Relaxed structures from a DFT study of Mg on Zn's site at the Zn core of the 30° Shockley partial in ZnS (F-43m)

They can include metastable forms and reference structures, such as a clean host or a free molecule. Learned potentials proposed many of the starting structures, and made any amorphous part.

The defect in the perfect supercell (MgS288Zn287), relaxed in r2SCAN:
576
Lattice="19.8046 -18.672 0 19.8046 18.672 0 0 0 15.2456" pbc="T T T"
S 19.805 -16.338 0
Zn 22.006 -15.56 0
S 15.404 -13.223 0
S 22.004 -13.227 0
Zn 17.604 -12.447 0
Zn 24.204 -12.45 0
S 11.003 -10.112 0
S 17.603 -10.113 0
S 24.201 -10.116 0.001
Zn 13.203 -9.335 0
Zn 19.804 -9.336 0
Zn 26.401 -9.338 0.001
S 13.203 -7.001 0
S 19.802 -7.003 0
S 26.386 -7.004 0.007
Zn 8.803 -6.223 0
Zn 15.404 -6.224 0
Zn 22.002 -6.224 0
Zn 28.58 -6.225 0.012
S 8.803 -3.889 0
S 15.404 -3.89 0
S 22.005 -3.89 0
S 28.606 -3.888 0.002
S 35.211 -3.889 -0.001
Zn 4.402 -3.111 0
Zn 11.004 -3.112 0
Zn 17.605 -3.113 0
Zn 24.205 -3.112 0
Zn 30.8 -3.086 0.012
S 4.402 -0.778 0
S 11.003 -0.778 0
S 17.605 -0.779 0
S 24.206 -0.778 0
S 30.803 -0.757 0.007
S 37.411 -0.777 0
Zn 0.002 0 0.001
Zn 6.602 0 0
Zn 13.204 -0.001 0
Zn 19.805 -0.001 0
Zn 26.406 0.001 0
Zn 33.009 0.007 0.001
S 6.602 2.333 0
S 13.204 2.333 0
S 19.806 2.333 0
S 26.407 2.335 0
S 33.008 2.34 0.001
Zn 8.803 3.11 0
Zn 15.405 3.109 0
Zn 22.006 3.112 0
Zn 28.606 3.116 0.001
Zn 35.209 3.115 0.001
S 8.802 5.444 0
S 15.406 5.442 0
S 22.006 5.446 0
S 28.606 5.45 0
Zn 11.003 6.221 0.001
Zn 17.605 6.223 0
Zn 24.206 6.225 0
Zn 30.807 6.226 0
S 11.003 8.555 -0.001
S 17.606 8.557 0
S 24.207 8.559 0
Zn 13.214 9.314 0.015
Zn 19.806 9.336 0
Zn 26.407 9.338 0
S 19.809 11.67 0
S 26.408 11.671 0
Zn 15.428 12.446 0.015
Zn 22.009 12.449 0
S 22.007 14.783 0
Zn 17.607 15.561 0.001
S 13.244 11.642 0.066
Zn 18.704 -15.56 1.906
S 18.704 -13.226 1.906
S 25.306 -13.226 1.906
Zn 14.303 -12.447 1.906
Zn 20.904 -12.449 1.906
S 14.303 -10.113 1.906
S 20.903 -10.115 1.906
S 27.507 -10.113 1.905
Zn 9.903 -9.335 1.906
Zn 16.503 -9.336 1.906
Zn 23.103 -9.337 1.907
S 9.903 -7.001 1.905
S 16.503 -7.002 1.906
S 23.097 -7.003 1.908
S 29.706 -7 1.907
Zn 12.103 -6.223 1.905
Zn 18.703 -6.225 1.906
Zn 25.295 -6.223 1.913
Zn 31.91 -6.225 1.929
S 5.503 -3.889 1.906
S 12.103 -3.89 1.906
S 18.704 -3.891 1.905
S 25.304 -3.889 1.907
S 31.906 -3.888 1.907
Zn 7.703 -3.111 1.906
Zn 14.304 -3.112 1.905
Zn 20.905 -3.112 1.905
Zn 27.504 -3.11 1.907
Zn 34.108 -3.112 1.905
S 1.102 -0.777 1.906
S 7.703 -0.778 1.906
S 14.304 -0.779 1.906
S 20.905 -0.779 1.905
S 27.505 -0.776 1.907
S 34.108 -0.778 1.905
Zn 3.302 0.001 1.906
Zn 9.903 0 1.906
Zn 16.505 -0.002 1.905
Zn 23.105 0 1.905
Zn 29.702 0.011 1.913
Zn 36.309 0 1.905
S 3.302 2.335 1.906
S 9.903 2.333 1.906
S 16.506 2.331 1.905
S 23.106 2.334 1.905
S 29.705 2.343 1.909
S 36.309 2.334 1.906
Zn 5.502 3.112 1.906
Zn 12.104 3.11 1.906
Zn 18.706 3.111 1.905
Zn 25.306 3.113 1.905
Zn 31.907 3.116 1.907
S 12.104 5.443 1.906
S 18.706 5.445 1.905
S 25.306 5.447 1.905
S 31.907 5.449 1.906
Zn 7.702 6.224 1.905
Zn 14.308 6.212 1.91
Zn 20.906 6.224 1.905
Zn 27.506 6.227 1.906
S 14.313 8.542 1.918
S 20.907 8.558 1.905
S 27.507 8.56 1.905
Zn 9.903 9.337 1.905
Zn 16.509 9.333 1.909
Zn 23.107 9.337 1.905
S 16.523 11.667 1.917
S 23.109 11.671 1.905
Zn 18.718 12.449 1.91
Zn 25.308 12.449 1.905
S 18.708 14.783 1.906
Zn 20.908 15.561 1.906
S 19.805 -16.338 3.811
Zn 22.005 -15.56 3.811
S 15.403 -13.226 3.811
S 22.005 -13.226 3.811
Zn 17.604 -12.448 3.811
Zn 24.206 -12.448 3.811
S 11.002 -10.112 3.812
S 17.603 -10.114 3.812
S 24.205 -10.114 3.811
Zn 13.203 -9.335 3.811
Zn 19.803 -9.337 3.812
Zn 26.406 -9.336 3.811
S 13.203 -7.002 3.811
S 19.801 -7.003 3.812
S 26.404 -7.001 3.812
Zn 8.804 -6.223 3.811
Zn 15.403 -6.224 3.811
Zn 22 -6.224 3.814
Zn 28.604 -6.223 3.812
S 8.803 -3.889 3.811
S 15.404 -3.891 3.811
S 22.004 -3.89 3.812
S 28.606 -3.889 3.812
S 35.209 -3.891 3.811
Zn 4.403 -3.111 3.812
Zn 11.004 -3.112 3.811
Zn 17.604 -3.113 3.811
Zn 24.204 -3.11 3.812
Zn 30.806 -3.109 3.812
S 4.402 -0.777 3.812
S 11.004 -0.778 3.812
S 17.605 -0.78 3.811
S 24.204 -0.777 3.812
S 30.806 -0.775 3.812
S 37.409 -0.778 3.811
Zn 0 0 3.811
Zn 6.603 0.001 3.811
Zn 13.204 -0.001 3.812
Zn 19.805 -0.001 3.811
Zn 26.404 0.002 3.812
Zn 33.008 0.001 3.811
S 6.603 2.335 3.811
S 13.204 2.332 3.812
S 19.806 2.333 3.811
S 26.405 2.336 3.812
S 33.007 2.335 3.811
Zn 8.803 3.113 3.811
Zn 15.406 3.106 3.812
Zn 22.006 3.112 3.811
Zn 28.604 3.117 3.814
Zn 35.208 3.112 3.811
S 8.803 5.447 3.811
S 15.409 5.438 3.814
S 22.007 5.446 3.811
S 28.606 5.45 3.812
Zn 11.004 6.224 3.811
Zn 17.608 6.221 3.812
Zn 24.206 6.225 3.811
Zn 30.807 6.226 3.812
S 11.004 8.559 3.811
S 17.61 8.554 3.814
S 24.207 8.559 3.811
Zn 13.206 9.332 3.814
Zn 19.809 9.335 3.812
Zn 26.407 9.338 3.811
S 13.209 11.667 3.825
S 19.814 11.669 3.815
S 26.409 11.672 3.811
Zn 15.409 12.447 3.814
Zn 22.013 12.449 3.813
S 22.008 14.783 3.812
Zn 17.605 15.56 3.811
Zn 18.704 -15.56 5.717
S 18.704 -13.226 5.717
S 25.307 -13.225 5.717
Zn 14.303 -12.448 5.717
Zn 20.905 -12.448 5.717
S 14.302 -10.114 5.717
S 20.904 -10.114 5.717
S 27.507 -10.113 5.717
Zn 9.902 -9.334 5.717
Zn 16.503 -9.337 5.717
Zn 23.105 -9.336 5.717
S 9.903 -7.001 5.717
S 16.502 -7.003 5.717
S 23.103 -7.002 5.717
S 29.706 -7.001 5.717
Zn 12.103 -6.223 5.717
Zn 18.701 -6.224 5.717
Zn 25.304 -6.223 5.717
Zn 31.906 -6.222 5.717
S 5.504 -3.888 5.717
S 12.104 -3.89 5.717
S 18.704 -3.891 5.717
S 25.305 -3.889 5.717
S 31.907 -3.888 5.717
Zn 7.704 -3.111 5.717
Zn 14.304 -3.113 5.717
Zn 20.903 -3.111 5.717
Zn 27.505 -3.111 5.717
Zn 34.108 -3.113 5.717
S 1.101 -0.778 5.717
S 7.703 -0.777 5.717
S 14.304 -0.779 5.717
S 20.904 -0.778 5.717
S 27.505 -0.776 5.717
S 34.108 -0.778 5.717
Zn 3.301 0.001 5.717
Zn 9.904 0.001 5.717
Zn 16.506 -0.004 5.717
Zn 23.104 0.001 5.717
Zn 29.706 0.003 5.717
Zn 36.309 0 5.717
S 3.301 2.335 5.717
S 9.904 2.335 5.717
S 16.507 2.328 5.717
S 23.105 2.335 5.717
S 29.706 2.337 5.717
S 36.309 2.334 5.717
Zn 5.502 3.113 5.717
Zn 12.104 3.112 5.717
Zn 18.707 3.109 5.717
Zn 25.305 3.114 5.717
Zn 31.907 3.113 5.717
S 12.105 5.446 5.717
S 18.708 5.443 5.717
S 25.306 5.448 5.717
S 31.907 5.447 5.717
Zn 7.703 6.225 5.717
Zn 14.306 6.22 5.717
Zn 20.908 6.223 5.717
Zn 27.505 6.228 5.717
S 14.308 8.553 5.717
S 20.91 8.556 5.717
S 27.506 8.561 5.717
Zn 9.903 9.337 5.717
Zn 16.508 9.334 5.717
Zn 23.109 9.336 5.717
S 16.511 11.668 5.717
S 23.112 11.67 5.717
Zn 18.71 12.448 5.717
Zn 25.311 12.45 5.717
S 18.706 14.782 5.717
Zn 20.907 15.56 5.717
S 19.805 -16.338 7.623
Zn 22.006 -15.56 7.623
S 15.403 -13.226 7.623
S 22.005 -13.226 7.623
Zn 17.604 -12.448 7.622
Zn 24.206 -12.448 7.623
S 11.002 -10.112 7.623
S 17.603 -10.114 7.622
S 24.205 -10.114 7.622
Zn 13.203 -9.335 7.623
Zn 19.803 -9.337 7.622
Zn 26.406 -9.336 7.623
S 13.203 -7.002 7.623
S 19.801 -7.003 7.622
S 26.404 -7.001 7.622
Zn 8.804 -6.223 7.623
Zn 15.403 -6.224 7.623
Zn 22 -6.223 7.62
Zn 28.604 -6.223 7.622
S 8.803 -3.889 7.623
S 15.404 -3.891 7.623
S 22.004 -3.89 7.622
S 28.605 -3.889 7.622
S 35.209 -3.891 7.623
Zn 4.403 -3.111 7.623
Zn 11.004 -3.112 7.623
Zn 17.604 -3.113 7.623
Zn 24.204 -3.11 7.622
Zn 30.806 -3.109 7.622
S 4.402 -0.777 7.622
S 11.004 -0.778 7.623
S 17.605 -0.78 7.624
S 24.204 -0.777 7.622
S 30.806 -0.775 7.622
S 37.409 -0.778 7.623
Zn 0 0 7.623
Zn 6.603 0.001 7.623
Zn 13.204 -0.001 7.623
Zn 19.805 -0.001 7.623
Zn 26.404 0.002 7.622
Zn 33.008 0.001 7.623
S 6.603 2.335 7.623
S 13.204 2.332 7.622
S 19.806 2.333 7.624
S 26.405 2.336 7.622
S 33.007 2.335 7.623
Zn 8.803 3.113 7.623
Zn 15.406 3.106 7.622
Zn 22.006 3.112 7.623
Zn 28.604 3.117 7.62
Zn 35.208 3.112 7.623
S 8.803 5.447 7.623
S 15.409 5.438 7.619
S 22.007 5.446 7.624
S 28.606 5.45 7.622
Zn 11.004 6.224 7.623
Zn 17.608 6.221 7.622
Zn 24.206 6.225 7.623
Zn 30.807 6.226 7.622
S 11.004 8.558 7.623
S 17.61 8.554 7.621
S 24.207 8.559 7.624
Zn 13.206 9.332 7.62
Zn 19.809 9.335 7.622
Zn 26.407 9.338 7.623
S 13.209 11.667 7.61
S 19.814 11.669 7.62
S 26.409 11.672 7.623
Zn 15.409 12.447 7.62
Zn 22.013 12.449 7.622
S 22.008 14.783 7.622
Zn 17.605 15.56 7.623
Zn 18.704 -15.56 9.528
S 18.704 -13.226 9.528
S 25.306 -13.226 9.528
Zn 14.303 -12.447 9.528
Zn 20.904 -12.449 9.528
S 14.303 -10.113 9.528
S 20.902 -10.115 9.528
S 27.507 -10.113 9.529
Zn 9.903 -9.335 9.528
Zn 16.503 -9.336 9.528
Zn 23.102 -9.337 9.527
S 9.903 -7.001 9.529
S 16.503 -7.002 9.528
S 23.097 -7.003 9.526
S 29.706 -7 9.528
Zn 12.104 -6.223 9.529
Zn 18.703 -6.225 9.528
Zn 25.294 -6.223 9.522
Zn 31.91 -6.225 9.505
S 5.503 -3.889 9.528
S 12.103 -3.89 9.528
S 18.704 -3.891 9.529
S 25.304 -3.889 9.527
S 31.906 -3.888 9.528
Zn 7.703 -3.111 9.528
Zn 14.304 -3.112 9.529
Zn 20.905 -3.112 9.529
Zn 27.504 -3.11 9.527
Zn 34.108 -3.112 9.529
S 1.102 -0.777 9.528
S 7.703 -0.778 9.528
S 14.304 -0.779 9.529
S 20.905 -0.778 9.529
S 27.505 -0.776 9.527
S 34.108 -0.778 9.529
Zn 3.302 0.001 9.528
Zn 9.903 0 9.528
Zn 16.505 -0.002 9.529
Zn 23.105 0 9.529
Zn 29.702 0.012 9.522
Zn 36.309 0 9.529
S 3.302 2.335 9.528
S 9.903 2.333 9.528
S 16.506 2.331 9.529
S 23.106 2.334 9.529
S 29.705 2.343 9.526
S 36.309 2.334 9.528
Zn 5.502 3.112 9.528
Zn 12.104 3.11 9.528
Zn 18.706 3.111 9.529
Zn 25.306 3.113 9.529
Zn 31.907 3.116 9.527
S 12.104 5.443 9.528
S 18.706 5.445 9.529
S 25.306 5.447 9.529
S 31.907 5.449 9.528
Zn 7.702 6.224 9.528
Zn 14.308 6.212 9.524
Zn 20.906 6.224 9.529
Zn 27.506 6.227 9.529
S 14.313 8.542 9.517
S 20.907 8.558 9.529
S 27.507 8.56 9.529
Zn 9.903 9.337 9.529
Zn 16.509 9.333 9.526
Zn 23.107 9.337 9.529
S 16.523 11.667 9.517
S 23.109 11.671 9.529
Zn 18.718 12.449 9.524
Zn 25.308 12.449 9.529
S 18.708 14.783 9.528
Zn 20.908 15.561 9.528
S 19.805 -16.338 11.434
Zn 22.006 -15.56 11.434
S 15.404 -13.223 11.434
S 22.004 -13.227 11.434
Zn 17.604 -12.447 11.434
Zn 24.204 -12.45 11.434
S 11.003 -10.112 11.434
S 17.603 -10.113 11.434
S 24.201 -10.116 11.433
Zn 13.203 -9.335 11.434
Zn 19.804 -9.336 11.434
Zn 26.401 -9.338 11.433
S 13.203 -7.001 11.434
S 19.802 -7.003 11.434
S 26.386 -7.004 11.427
Zn 8.803 -6.223 11.434
Zn 15.404 -6.224 11.434
Zn 22.002 -6.224 11.434
Zn 28.58 -6.225 11.423
S 8.803 -3.889 11.434
S 15.404 -3.89 11.434
S 22.005 -3.89 11.434
S 28.606 -3.888 11.432
S 35.212 -3.889 11.435
Zn 4.403 -3.111 11.434
Zn 11.004 -3.112 11.434
Zn 17.605 -3.113 11.434
Zn 24.205 -3.112 11.434
Zn 30.8 -3.086 11.423
S 4.402 -0.778 11.434
S 11.003 -0.778 11.434
S 17.605 -0.779 11.434
S 24.206 -0.778 11.434
S 30.803 -0.757 11.427
S 37.411 -0.777 11.434
Zn 0.002 0.001 11.434
Zn 6.602 0 11.434
Zn 13.204 -0.001 11.434
Zn 19.805 -0.001 11.435
Zn 26.406 0.001 11.434
Zn 33.009 0.007 11.433
S 6.602 2.333 11.434
S 13.204 2.333 11.434
S 19.806 2.333 11.434
S 26.407 2.335 11.434
S 33.008 2.34 11.433
Zn 8.803 3.11 11.434
Zn 15.405 3.109 11.434
Zn 22.006 3.112 11.434
Zn 28.606 3.116 11.434
Zn 35.209 3.115 11.434
S 8.802 5.444 11.434
S 15.406 5.442 11.434
S 22.006 5.446 11.435
S 28.606 5.45 11.434
Zn 11.003 6.221 11.433
Zn 17.605 6.223 11.434
Zn 24.206 6.225 11.434
Zn 30.807 6.226 11.434
S 11.003 8.555 11.435
S 17.606 8.558 11.435
S 24.207 8.559 11.434
Zn 13.213 9.314 11.419
Zn 19.806 9.336 11.434
Zn 26.407 9.338 11.434
S 13.244 11.642 11.368
S 19.809 11.67 11.434
S 26.408 11.671 11.434
Zn 15.428 12.446 11.419
Zn 22.009 12.449 11.434
S 22.007 14.783 11.434
Zn 17.607 15.561 11.433
Zn 18.708 -15.556 13.34
S 18.705 -13.223 13.34
S 25.301 -13.232 13.34
Zn 14.303 -12.446 13.34
Zn 20.905 -12.447 13.34
S 14.303 -10.113 13.34
S 20.903 -10.114 13.34
S 27.491 -10.128 13.34
Zn 9.903 -9.335 13.34
Zn 16.504 -9.336 13.34
Zn 23.103 -9.337 13.34
S 9.903 -7.001 13.34
S 16.503 -7.002 13.34
S 23.1 -7.003 13.34
S 29.627 -7.03 13.34
Zn 12.104 -6.223 13.34
Zn 18.703 -6.224 13.34
Zn 25.299 -6.224 13.34
Mg 31.907 -6.223 13.34
S 5.503 -3.889 13.34
S 12.103 -3.89 13.34
S 18.705 -3.891 13.34
S 25.306 -3.89 13.34
S 31.908 -3.806 13.34
Zn 7.703 -3.111 13.34
Zn 14.304 -3.112 13.34
Zn 20.905 -3.112 13.34
Zn 27.507 -3.112 13.34
Zn 34.123 -3.087 13.34
S 1.101 -0.778 13.34
S 7.703 -0.778 13.34
S 14.304 -0.779 13.34
S 20.906 -0.778 13.34
S 27.507 -0.777 13.34
S 34.117 -0.758 13.34
Zn 3.301 -0.001 13.34
Zn 9.903 0 13.34
Zn 16.505 -0.002 13.34
Zn 23.106 0 13.34
Zn 29.705 0.007 13.34
Zn 36.318 0.01 13.34
S 3.3 2.332 13.34
S 9.903 2.333 13.34
S 16.506 2.332 13.34
S 23.106 2.334 13.34
S 29.706 2.341 13.34
S 36.312 2.342 13.34
Zn 5.5 3.108 13.34
Zn 12.104 3.111 13.34
Zn 18.705 3.112 13.34
Zn 25.306 3.113 13.34
Zn 31.908 3.116 13.34
S 12.104 5.444 13.34
S 18.706 5.445 13.34
S 25.307 5.447 13.34
S 31.907 5.45 13.34
Zn 7.696 6.213 13.34
Zn 14.305 6.22 13.34
Zn 20.906 6.224 13.34
Zn 27.506 6.226 13.34
S 14.304 8.554 13.34
S 20.906 8.558 13.34
S 27.507 8.56 13.34
Zn 9.884 9.315 13.34
Zn 16.505 9.336 13.34
Zn 23.107 9.336 13.34
S 16.508 11.671 13.34
S 23.108 11.67 13.34
Zn 18.709 12.448 13.34
Zn 25.308 12.449 13.34
S 18.706 14.782 13.34
Zn 20.906 15.56 13.34
